Calculated properties

IrPTe (space group Pbca), (001) surface, 6.1 Å film by HSE06+BSE → binding energy of the lowest direct exciton 0.383 eV
(010)-oriented intermetallic La2RhSn4 surface (space group Amm2, No. 38), film 4.6 angstroms in thickness by PBEsol → work function 3.2 eV
Ag2TeSeS (space group Cm, No. 8) by PET-OMat-S (machine-learned potential) → energy of formation 0.0 eV per atom
intermetallic Mg3La3AuIn2 (space group P31m, No. 157), Mg_In⁰, supercell of 27 atoms by r²SCAN → density of states within about 0.4 eV of the Fermi level 0.817 states/eV per atom
intermetallic Zr4AuIn3 (space group P4/mmm, No. 123) by PBEsol → elastic constant C33 162.0 GPa, elastic constant C44 86.48 GPa, Poisson's ratio (Hill average) 0.292, longitudinal speed of sound in a polycrystal 4.489 km/s, transverse speed of sound in a polycrystal 2.433 km/s, elastic Debye temperature 294.7 K
intermetallic Zr6MnSn2 (space group P-62m, No. 189) by optB88-vdW → density of states within about 0.4 eV of the Fermi level 1.070 states/eV per atom
In3Ga2As2Sb3 (space group R3m), (11-20) surface, 6.6 Å film by SOGGA (remark: doubtful: it includes the strain energy of another functional's geometry) → surface energy 0.5 J/m²
CaIrSn (space group P31m), neutral Ir vacancy (next to 3 Ca and 6 Sn), 27-atom cell, from the pure elements by revTPSS (remark: doubtful: it includes the strain energy of another functional's geometry) → defect formation energy 1.5 eV
RuPtO4 (ruthenium platinum oxide) (space group I41md, No. 109), Va_Ru⁰, 24 atoms per supercell, pure elements as reference by r²SCAN → defect formation energy 5.2 eV
Ga2S2Te (space group I41md, No. 109), Fe_Ga, on 1 of 16 sublattice sites by r²SCAN → substitution energy 1.3 eV
wurtzite InSb (space group P63mc), Pd substituting for In, 12.5% Pd by r²SCAN → lattice constant a 4.573 Å, lattice constant c 7.529 Å, mean distance from the doped site to its 4 nearest neighbours 2.606 Å, change in volume per atom -3.371 %
cation-ordered rock-salt lithium orthoniobate, Ge_Nb, on 1 of 4 sublattice sites by r²SCAN → net spin moment of the cell 1 μB, largest spin moment on one atom 0.215 μB
intermetallic CaLa2Zn3 (space group P4/mmm, No. 123), Va_Ca⁰, 24 atoms per supercell, pure elements as reference by HSE06 (remark: doubtful: it includes the strain energy of another functional's geometry) → defect formation energy 1.9 eV
orthorhombic barium disilicide (space group Pnma, No. 62), F_Si (site 2 of 3), on 1 of 16 sublattice sites by HSE06 → calculated widest gap near the Fermi level 0.582 eV, calculated gap between filled and empty levels 0.582 eV, net spin moment of the cell 1 μB, largest spin moment on one atom 0.177 μB [lab value: undoped BaSi2 (orthorhombic, BaSi2 type, Pnma): band gap = 1.3 eV (300 K, indirect; one of two listed values)]
(0001)-oriented hexagonal Pt3U surface, film 7.4 angstroms in thickness by HSE06 (remark: doubtful) → work function 4.5 eV
intermetallic MgYIr4 (space group F-43m, No. 216), Mg_Ir⁰, supercell of 24 atoms by OFR2 → density of states within about 0.4 eV of the Fermi level 0.693 states/eV per atom
intermetallic MgLaCuZn (space group F-43m, No. 216), Au_Mg, on 1 of 8 sublattice sites by r²SCAN → substitution energy -0.2 eV
intermetallic Ti6CuGa2 (space group P-62m, No. 189), Va_Ti⁰ (12-fold site), supercell of 27 atoms by HSE06 → density of states within about 0.4 eV of the Fermi level 0.753 states/eV per atom
Tl3InSc4O8 (thallium indium scandium oxide) (space group Pm, No. 6) by r²SCAN → mean electron mass 0.55 electron masses
GST124 (space group R3m, No. 160), Mg_Ge, 14.3% Mg-doped by LDA → calculated gap between filled and empty levels 0.143 eV
Cu5ZnO8 (copper zinc oxide) (space group F-43m, No. 216), Zn_Cu⁰ (4-fold site), 28 atoms per supercell, pure elements as reference by SevenNet-0 (machine-learned potential) → defect formation energy -1.6 eV
(11-20)-oriented Y3AsS2 surface (space group P-3m1, No. 164), film 7.9 angstroms in thickness by r²SCAN → mean distance to the nearest neighbour 2.732 Å, distance between the film's outermost nuclei 6.421 Å, shortest distance between two atoms 2.657 Å
wurtz-stannite HgCu2SiS4, Au_Hg, on 1 of 4 sublattice sites by r²SCAN → substitution energy 0.7 eV
Mg3La4Ge (magnesium lanthanum germanide) (space group P4/mmm, No. 123) by r²SCAN+SOC → density of states within about 0.4 eV of the Fermi level 0.905 states/eV per atom